Simulation summary

MS-B86bl predicts that a (100)-oriented surface of NbRuAu (space group Cmcm) (9.2 Å thick film) has a density of states within about 0.2 eV of the Fermi level of 0.791 states/eV per atom.

r2SCAN predicts that V3Cu2 (space group I4/mmm) has a density of states within about 0.2 eV of the Fermi level of 0.698 states/eV per atom.

MS0 gives a neutral Se vacancy defect (4-fold site) in K₃BiAs₆Se₁₂ (space group P3̄) (supercell size: 44 atoms) a computed widest gap near the Fermi level of 1.456 eV and a computed gap between filled and empty levels of 1.456 eV.

PBEsol predicts that a substitutional S impurity at the N site (4-fold site) in Nb₄N₅ (space group I4/m) (substituted fraction x = 1/20) has a substitution energy of 1.77 eV.

HISS+SOC gives a (001)-oriented surface of PbTe₂ (space group Pnnm) (9.5 Å thick film) an ionization energy of 4.70 eV.

LDA gives a (112̄0)-oriented surface of CsFeGaF₆ (space group P312) (8.1 Å thick film) a largest spin moment on one atom of 3.627 μB.

r2SCAN predicts that a neutral Ba vacancy defect (18-fold site) in Ba₃Hg₁₀In (space group C2/m) (supercell size: 28 atoms) has a density of states within about 0.4 eV of the Fermi level of 0.473 states/eV per atom.

r2SCAN gives Ca₆Ag₅PdAl₉ (space group P1̄) (intermediate pair) a density of states within about 0.4 eV of the Fermi level of 0.422 states/eV per atom.

AK13 predicts that ordered Sn₀.₁Si₀.₉ (space group Cm) has a computed widest gap near the Fermi level of 1.091 eV and a computed gap between filled and empty levels of 1.091 eV.

WC gives Nb₂V₂W₃ (space group Cm) (remark: doubtful: it includes the strain energy of another functional's geometry) an energy of mixing from V4W3 and Nb4W3 in the R-3m structure of 37.31 meV/atom.

PBEsol predicts that a neutral Rb vacancy in Rb2PdI2Br4 (space group I4/mmm) (36-atom cell, from the pure elements) has a formation energy of 3.80 eV.

r2SCAN+SOC predicts that Ca₂LaYGa₄Si₂Ge₂ (space group C2/m) has a density of states within about 0.4 eV of the Fermi level of 0.336 states/eV per atom.

HSE06 predicts that Fr₂MgS₂ (space group Ibam) has a lattice constant a of 7.573 Å, a lattice constant b of 14.17 Å, a lattice constant c of 6.577 Å, a density of 5.030 g/cm³, a mean distance to the nearest neighbour of 2.933 Å and a mean distance from S to its 2 nearest neighbours of 2.482 Å.

PBEsol+DMFT gives a (001)-oriented surface of Pd₈InGa₂ (space group Immm) (6.1 Å thick film) a largest lasting moment of a d shell in the paramagnet of 0.022 μB and a largest instantaneous moment of a d shell of 0.670 μB.

HSE06 gives Ca₄AuBi₃ (space group P4/mmm) a density of states within about 0.4 eV of the Fermi level of 0.215 states/eV per atom.

r2SCAN predicts that the (010) surface of Mo3GeSi5 (space group Imm2) (4.8 Å film) has a surface energy of 2.82 J/m2.

r2SCAN gives Au₇In₂Ga₂ (space group C2/m) (remark: doubtful: it relaxed to a cell whose proportions differ from the given one's by over 8%) a bulk modulus of 92 GPa.

r2SCAN50 predicts that a substitutional Cr impurity at the Ti site in rutile TiO₂ (substituted fraction x = 1/8) has a computed widest gap near the Fermi level of 5.504 eV, a computed gap between filled and empty levels of 5.504 eV, a net spin moment of the cell of 2 μB and a largest spin moment on one atom of 1.735 μB. As measured, undoped TiO2 (rutile, P42/mnm) has a band gap of 3.0 eV.

PBEsol predicts that the (001) surface of Mg2YGa4 (space group C2/c) (5.7 Å film) has a density of states within about 0.2 eV of the Fermi level of 0.446 states/eV per atom.

PBEsol+DMFT predicts that Mo₃Ru (space group Pm3̄n) has a largest lasting moment of a d shell in the paramagnet of 0.155 μB and a largest instantaneous moment of a d shell of 1.770 μB.

r2SCAN gives Rb₃ZnH₅ (space group I4/mcm) a computed widest gap near the Fermi level of 3.732 eV and a computed gap between filled and empty levels of 3.732 eV.

r2SCAN gives a substitutional Cd impurity at the Zn site in LiNbO3-type ZnGeO₃ (space group R3c) (substituted fraction x = 1/8) a lattice constant a of 5.051 Å, a lattice constant c of 13.04 Å, a mean distance from the doped site to its 3 nearest neighbours of 2.110 Å and a change in volume per atom of 1.283 %.

HSE06 predicts that a (100)-oriented surface of LaRh₂SbAs (space group P4/nmm) (8.8 Å thick film) (remark: doubtful: it includes the strain energy of another functional's geometry) has a surface energy of 1.11 J/m2.

r2SCAN+SOC gives neutral antisite Ca on the Sn sublattice in CaLaInSn (space group F4̄3m) (supercell size: 32 atoms) a density of states within about 0.4 eV of the Fermi level of 0.615 states/eV per atom.

r2SCAN predicts that a (111)-oriented surface of Ca₆Sn₂O (space group Fm3̄m) (22.5 Å thick film) has a computed band gap of 0.00 eV.

rVV10 gives a sheet of Ti2MnTe6 (space group C2/m) (1 layer) a formation energy of -0.36 eV/atom.

HSE06 gives UBi2O6 (space group P-3m1) a volume of 13.7 Å³/atom.

r2SCAN+SOC gives Pb substituting for As in Y5As3 (space group P-31m) (1 in 18) (remark: doubtful: it includes the strain energy of another functional's geometry) a substitution energy of 1.72 eV.

PBEsol gives a substitutional In impurity at the Hg site (site 5 of 5) in Hg₅Zn₂Se₂Te₅ (space group Cm) (substituted fraction x = 1/15) a lattice constant a of 7.687 Å, a lattice constant b of 4.463 Å, a lattice constant c of 25.55 Å, a mean distance from the doped site to its 4 nearest neighbours of 2.810 Å and a change in volume per atom of 0.548 %.

MACE-MPA-0 (machine-learned potential) gives a (101)-oriented surface of PdNiSn₄ (space group P4/mmm) (14.6 Å thick film) a surface energy of 0.53 J/m2.

SG4 predicts that a substitutional P impurity at the C site (site 2 of 4) in Hf₅Ti₂C₇ (space group C2/m) (substituted fraction x = 1/21) has a density of states within about 0.4 eV of the Fermi level of 0.153 states/eV per atom.

optB88-vdW+U predicts that a substitutional Cd impurity at the Bi site in MnBi₂S₄ (space group I4₁/amd) (substituted fraction x = 1/8) (remark: doubtful) has a net spin moment of the cell of 0.030 μB and a largest spin moment on one atom of 4.382 μB.